Simulation summary

According to DFT-PBEsol, the (001) surface of Cu3Al2 in C2/m (4.3 Å film) has an average DOS within approximately ±0.2 eV of the Fermi level of 0.441 states/eV per atom.
At the vdW-DF-cx level, the B20 nickel monosilicide(001) surface (9.0 Å film) shows an average DOS within approximately ±0.2 eV of the Fermi level of 0.342 states/eV per atom.
At the DFT-PBE level, the CNb2O(10-10) surface in R-3m (4.6 Å film) shows an average DOS within approximately ±0.2 eV of the Fermi level of 0.683 states/eV per atom.
At the DFT-PBEsol level, the PdPtSi(010) surface in C2/m (7.9 Å film) shows an average DOS within approximately ±0.2 eV of the Fermi level of 0.542 states/eV per atom.
At the DFT (LDA) level, Fe2NiNO in I4mm shows an average DOS within approximately ±0.2 eV of the Fermi level of 0.890 states/eV per atom, a spin polarization ratio near the Fermi energy of -54.16 % and a largest atomic spin magnetic moment of 3.412 μ_B.
According to DFT-r2SCAN, the CoFe5(010) surface in Cmmm (4.0 Å film) has an average DOS within approximately ±0.2 eV of the Fermi level of 0.951 states/eV per atom, a spin polarization ratio near the Fermi energy of -67.69 % and a largest atomic spin magnetic moment of 2.986 μ_B.
According to DFT-PBE, C2NbTi in R-3m has an average DOS within approximately ±0.2 eV of the Fermi level of 0.319 states/eV per atom and a ⟨vF⟩ of 6.087 10⁵ m/s.
According to DFT-r2SCAN, the (111) facet of purple plague (AuAl2) (13.9 Å film) has an average DOS within approximately ±0.2 eV of the Fermi level of 0.415 states/eV per atom.
According to DFT (LDA), the AgTi2(110) surface in I4/mmm (12.1 Å film) has an average DOS within approximately ±0.2 eV of the Fermi level of 1.347 states/eV per atom.
At the vdW-DF-cx level, S4SnV in P2/m shows an average DOS within approximately ±0.2 eV of the Fermi level of 0.440 states/eV per atom, a spin polarization ratio near the Fermi energy of 49.16 % and a largest atomic spin magnetic moment of 0.769 μ_B.
At the WC level, 1T-TaS2 in P-3m1 shows an average DOS within approximately ±0.2 eV of the Fermi level of 0.469 states/eV per atom and a ⟨vF⟩ of 5.566 10⁵ m/s.
According to DFT-PBEsol, a thin film exposing the (111) face of copper (about 8 Å thick, with Pd for the outermost Cu) has an average DOS within approximately ±0.2 eV of the Fermi level of 0.407 states/eV per atom.
According to DFT-r2SCAN, the Al3CuNi(11-20) surface in P-3m1 (6.1 Å film) (remark: doubtful) has an average DOS within approximately ±0.2 eV of the Fermi level of 0.429 states/eV per atom.
At the DFT-PBE level, a (001) film of TiSi2 (about 7 Å thick) shows an average DOS within approximately ±0.2 eV of the Fermi level of 0.455 states/eV per atom.
According to SCC-DFTB (tight binding), the silver(0001) surface in R-3m (7.3 Å film) has an average DOS within approximately ±0.2 eV of the Fermi level of 0.374 states/eV per atom.
At the DFT-PBEsol level, the face-centered cubic gold(111) surface (11.8 Å film) shows an average DOS within approximately ±0.2 eV of the Fermi level of 0.302 states/eV per atom.